Calculated properties

According to r²SCAN+rVV10, In$_{4}$S$_{3}$Te$_{3}$ (C2/m) (biaxial ε$_{∥}$ = +2%, (100) plane) has a lattice parameter a of 19.58 Å, a b lattice parameter of 4.044 Å, a unit-cell edge length c of 7.202 Å, a theoretical density of 5.503 g/cm³, a mean NN distance of 2.682 Å and a shortest center-to-vertex distance in the Te coordination polyhedron of 2.818 Å. According to PBE+U, Mn$_{6}$CoHgO$_{12}$ (R$\bar{3}$) has a lattice parameter a of 10.66 Å and a unit-cell edge length c of 6.375 Å. At the DFT-PBEsol level, ZrPbSi2O8 (Imm2) (at 5 GPa) shows a lattice parameter a of 6.385 Å, a b lattice parameter of 6.381 Å, a unit-cell edge length c of 6.075 Å, a theoretical density of 6.475 g/cm³, a mean NN distance of 1.804 Å and an average Zr-site bond length (6 nearest neighbors) of 2.061 Å. At the PBE+D3(BJ) level, TaPtSe$_{4}$ (P2/m) (at a pressure of 3 GPa) shows a lattice parameter a of 5.525 Å, a b lattice parameter of 3.590 Å, a unit-cell edge length c of 6.184 Å, a theoretical density of 9.368 g/cm³, a mean NN distance of 2.546 Å and a shortest center-to-vertex distance in the Ta coordination polyhedron of 2.549 Å. At the DFT-PBEsol level, tetrataenite (NiFe) shows a lattice parameter a of 2.476 Å, a unit-cell edge length c of 3.542 Å, a theoretical density of 8.759 g/cm³, a mean NN distance of 2.476 Å, a shortest center-to-vertex distance in the Ni coordination polyhedron of 2.476 Å and a longest Ni–neighbour distance in the first coordination sphere of 2.490 Å. Experimentally, it has a = 2.533, c = 3.582 Å (tetrataenite, tetraauricupride type, primitive tetragonal cell, Z=1). Experimentally, NiFe (tetrataenite, P4/mmm) has a density of 8.28 g/cm³. At the DFT-PBEsol level, LaRu$_{3}$As$_{2}$ (P6/mmm) (biaxial ε$_{∥}$ = +0.8%, (0001) plane) shows a lattice parameter a of 5.700 Å, a unit-cell edge length c of 3.680 Å, a theoretical density of 9.495 g/cm³, a mean NN distance of 2.605 Å, a shortest center-to-vertex distance in the La coordination polyhedron of 3.291 Å and a longest La–neighbour distance in the first coordination sphere of 3.680 Å. At the DFT-PBE level, Cd$_{2}$BiPTe$_{6}$ (P31m) shows a lattice parameter a of 7.189 Å, a unit-cell edge length c of 7.078 Å, a theoretical density of 6.449 g/cm³ and a mean NN distance of 2.838 Å. According to DFT-PBE, rhombohedral perovskite LaGaO$_{3}$ (relaxed from R$\bar{3}$c) has a lattice parameter a of 5.591 Å, a unit-cell edge length c of 13.45 Å, a theoretical density of 7.024 g/cm³, a mean NN distance of 2.084 Å and a closest interatomic contact involving gallium of 2.002 Å. As measured, it has a = 5.579, c = 13.54 Å (high-temperature, LaAlO3 type, high-temperature phase, hexagonal axes). As measured, LaGaO3 (perovskite, Pnma) has a density of 7.208 g/cm³ (from unit-cell volume). According to DFT-r2SCAN, rutile SnO$_{2}$ (biaxial ε$_{∥}$ = +1.6%, (001) plane) has a lattice parameter a of 4.836 Å, a unit-cell edge length c of 3.167 Å, a theoretical density of 6.757 g/cm³, a mean NN distance of 2.066 Å, a shortest center-to-vertex distance in the Sn coordination polyhedron of 2.066 Å and a longest Sn–neighbour distance in the first coordination sphere of 2.093 Å. As measured, unstrained SnO2 (P42/mnm) has a density of 7 g/cm³ (288 to 298 K). As measured, unstrained SnO2 (cassiterite, P42/mnm) has a = 4.73, c = 3.18 Å. At the DFT-PBE level, InMo (Pm$\bar{3}$m) shows a lattice parameter a of 3.314 Å, a theoretical density of 9.619 g/cm³ and a mean NN distance of 2.870 Å. At the DFT-PBE level, Ba2BiTaO6 (R-3) (-3% biaxial strain in the (0001) plane) shows a lattice parameter a of 5.969 Å, a unit-cell edge length c of 15.41 Å, a theoretical density of 7.969 g/cm³, a mean NN distance of 2.175 Å, a shortest center-to-vertex distance in the Ba coordination polyhedron of 2.711 Å and a longest Ba–neighbour distance in the first coordination sphere of 2.711 Å. At the DFT (LDA) level, HfZr$_{2}$O$_{6}$ (Immm) (at a pressure of 7.5 GPa) shows a lattice parameter a of 3.518 Å, a b lattice parameter of 4.975 Å, a unit-cell edge length c of 10.55 Å, a theoretical density of 8.218 g/cm³, a mean NN distance of 2.146 Å and a shortest center-to-vertex distance in the Hf coordination polyhedron of 2.142 Å.